Simulation summary

the gas-phase reaction between Si(CH₃)₄ and NH₂ yielding Si(CH₂)(CH₃)₃ and NH₃ by abstraction was studied in ωB97X-D3(BJ), where its entropy of activation at 298 K and 1 bar (doublet pathway, from separated reactants) equals -117.9 J/(mol K) and its ZPE correction to the doublet barrier height measured from the isolated reactants equals -2.4 kJ/mol. the reaction of WCl₂I₃ with HI to form WClI₄ and HCl in the gas phase was studied in ωB97X-D3(BJ), where its entropy of activation at 298 K and 1 bar (doublet pathway, from separated reactants) equals -156.8 J/(mol K) and its ZPE correction to the doublet barrier height measured from the isolated reactants equals -2.3 kJ/mol. Within ωB97X-D3(BJ), the gas-phase reaction between SiH₃N(CH₃)₂ and NH₂ yielding SiH₃N(CH₂)(CH₃) and NH₃ by abstraction is found to have an entropy of activation at 298 K and 1 bar (doublet pathway, from separated reactants) of -130.1 J/(mol K) and a ZPE correction to the doublet barrier height measured from the isolated reactants of -1.8 kJ/mol. Within ωB97X-D3(BJ), the bimolecular gas-phase exchange RuCl₄ + SiH₂Cl₂ → RuHCl₃ + SiHCl₃ (remark: a ground state's spin is unsure) is found to have a S(TS) − S(separated reactants) at 298 K and 1 bar on the singlet spin surface of -174.0 J/(mol K) and a ΔE_ZPE (singlet TS minus separated reactants) of 5.2 kJ/mol. the protolysis Si(CH₃)₃(N(CH₃)₂) + PH₃ → CH₃N(CH₃)Si(CH₃)₂PH₂ + CH₄ (gas phase) was studied in ωB97X-D3(BJ), where its S(TS) − S(separated reactants) at 298 K and 1 bar on the singlet spin surface equals -171.7 J/(mol K) and its ΔE_ZPE (singlet TS minus separated reactants) equals 4.3 kJ/mol. Within ωB97X-D3(BJ), the bimolecular gas-phase exchange SiH₂I₂ + AlI₃ → SiHI₃ + AlHI₂ is found to have a S(TS) − S(separated reactants) at 298 K and 1 bar on the singlet spin surface of -191.1 J/(mol K) and a ΔE_ZPE (singlet TS minus separated reactants) of 1.5 kJ/mol. Within ωB97X-D3(BJ) (ωB97X-V for some structures), the bimolecular gas-phase exchange WOF₄ + SiH₂Cl₂ → WH(O)F₃ + SiHCl₂F is found to have a S(TS) − S(separated reactants) at 298 K and 1 bar on the singlet spin surface of -169.6 J/(mol K) and a ΔE_ZPE (singlet TS minus separated reactants) of 4.3 kJ/mol. the reaction of Ta(CH₃)₃Cl₂ with CH₃SH to form Ta(CH₃S)(CH₃)₂Cl₂ and CH₄ in the gas phase was studied in ωB97X-D3(BJ), where its S(TS) − S(separated reactants) at 298 K and 1 bar on the singlet spin surface equals -193.1 J/(mol K) and its ΔE_ZPE (singlet TS minus separated reactants) equals 7.5 kJ/mol. the gas-phase abstraction Ru(EtCp)(dmpd) + F → Ru(cyclo[C(CHCH3)CHCHCHCH])(dmpd) + HF (dmpd: 2,4-dimethylpentadienyl) was studied in ωB97X-D3(BJ), where its entropy of activation at 298 K and 1 bar (doublet pathway, from separated reactants) equals -119.1 J/(mol K) and its ZPE correction to the doublet barrier height measured from the isolated reactants equals -14.0 kJ/mol. the reaction of SiBr₄ with H₂O₂ to form SiBr₃OOH and HBr in the gas phase was studied in ωB97X-D3(BJ), where its S(TS) − S(separated reactants) at 298 K and 1 bar on the singlet spin surface equals -155.9 J/(mol K) and its ΔE_ZPE (singlet TS minus separated reactants) equals -5.8 kJ/mol. Within ωB97X-D3(BJ), the reaction of GeH₄ with CH₃SH to form GeH₃SCH₃ and H₂ in the gas phase is found to have a S(TS) − S(separated reactants) at 298 K and 1 bar on the singlet spin surface of -131.6 J/(mol K) and a ΔE_ZPE (singlet TS minus separated reactants) of -4.1 kJ/mol. Within ωB97X-D3(BJ), the reaction of SnH(CH₃)₃ with H₂ to form SnH₂(CH₃)₂ and CH₄ in the gas phase is found to have a S(TS) − S(separated reactants) at 298 K and 1 bar on the singlet spin surface of -115.7 J/(mol K) and a ΔE_ZPE (singlet TS minus separated reactants) of 6.5 kJ/mol. the gas-phase protolysis SiCl2(CH3)2 + HCl → SiCl3CH3 + CH4 was studied in ωB97X-D3(BJ), where its S(TS) − S(separated reactants) at 298 K and 1 bar on the singlet spin surface equals -144.0 J/(mol K) and its ΔE_ZPE (singlet TS minus separated reactants) equals 4.9 kJ/mol. Within ωB97X-D3(BJ), the reaction ReCl₅(g) + SiH₃N(CH₃)₂(g) → Re(N(CH₃)₂)Cl₄(g) + SiH₃Cl(g) (ligand exchange) is found to have an activation entropy ΔS‡ at 298 K and 1 bar (triplet pathway, relative to isolated reactants) of -208.0 J/(mol K) and a vibrational zero-point energy of the triplet transition state relative to that of the isolated reactants of 10.3 kJ/mol. the reaction of SiCl₄ with (CH₃)₂NNH₂ to form SiCl₃NHN(CH₃)₂ and HCl in the gas phase was studied in ωB97X-D3(BJ), where its S(TS) − S(separated reactants) at 298 K and 1 bar on the singlet spin surface equals -169.7 J/(mol K) and its ΔE_ZPE (singlet TS minus separated reactants) equals 1.9 kJ/mol. Within ωB97X-D3(BJ), the gas-phase reaction of IrH(PF₃)₃ with H₂O giving the oxidative-addition product IrH₂(OH)(PF₃)₃ is found to have a S(TS) − S(separated reactants) at 298 K and 1 bar on the singlet spin surface of -154.3 J/(mol K) and a ΔE_ZPE (singlet TS minus separated reactants) of -0.5 kJ/mol. Within ωB97X-D3(BJ) (ωB97X-V for some structures), the silylation channel of the gas-phase MoF₅ + SiHCl₃ reaction leading to Mo(SiCl₃)F₄ + HF is found to have an entropy of activation at 298 K and 1 bar (doublet pathway, from separated reactants) of -176.7 J/(mol K) and a ZPE correction to the doublet barrier height measured from the isolated reactants of -3.5 kJ/mol. Within ωB97X-D3(BJ), the bimolecular gas-phase exchange TiF₄ + SiCl(CH₃)₃ → TiClF₃ + SiF(CH₃)₃ is found to have a S(TS) − S(separated reactants) at 298 K and 1 bar on the singlet spin surface of -167.5 J/(mol K) and a ΔE_ZPE (singlet TS minus separated reactants) of 3.6 kJ/mol. the gas-phase abstraction Sc(Me-amd)Cp2 + CH3 → Sc(CH3NC(CH2)NCH3)Cp2 + CH4 (Me-amd: N,N'-dimethylacetamidinate) was studied in ωB97X-D3(BJ), where its entropy of activation at 298 K and 1 bar (doublet pathway, from separated reactants) equals -159.5 J/(mol K) and its ZPE correction to the doublet barrier height measured from the isolated reactants equals -0.9 kJ/mol. Within ωB97X-D3(BJ), the gas-phase reaction of IrH(PF₃)₃ with CH₃OH giving the oxidative-addition product IrH₂(CH₃O)(PF₃)₃ is found to have a S(TS) − S(separated reactants) at 298 K and 1 bar on the singlet spin surface of -181.7 J/(mol K) and a ΔE_ZPE (singlet TS minus separated reactants) of -4.8 kJ/mol. Within ωB97X-D3(BJ), the gas-phase reaction MoCp2 + Si(NH2)(OSiH3)3 → MoH(NHSi(OSiH3)3)Cp2 (second reactant: a molecular model of an amino group on oxide; surface modeled: silicon oxynitride) is found to have an activation entropy ΔS‡ at 298 K and 1 bar (triplet pathway, relative to isolated reactants) of -200.7 J/(mol K) and a vibrational zero-point energy of the triplet transition state relative to that of the isolated reactants of -3.9 kJ/mol. the reaction of Ta(NH₂)Cl₄ with NH₃ to form Ta(NH₂)₂Cl₃ and HCl in the gas phase was studied in ωB97X-D3(BJ), where its S(TS) − S(separated reactants) at 298 K and 1 bar on the singlet spin surface equals -146.1 J/(mol K) and its ΔE_ZPE (singlet TS minus separated reactants) equals -5.0 kJ/mol. the reaction of SiH₂ClOH with H₂O to form SiH₂(OH)₂ and HCl in the gas phase was studied in ωB97X-D3(BJ), where its S(TS) − S(separated reactants) at 298 K and 1 bar on the singlet spin surface equals -160.5 J/(mol K) and its ΔE_ZPE (singlet TS minus separated reactants) equals 11.7 kJ/mol. Within ωB97X-D3(BJ), the reaction of MoCl₃F₃ with HCl to form MoCl₄F₂ and HF in the gas phase is found to have a S(TS) − S(separated reactants) at 298 K and 1 bar on the singlet spin surface of -155.9 J/(mol K) and a ΔE_ZPE (singlet TS minus separated reactants) of 2.2 kJ/mol.